Calculated properties

## LaAgO (lanthanum silver oxide) (P4/nmm, no. 129)
r2SCAN results
volume per atom: 21 Å³/atom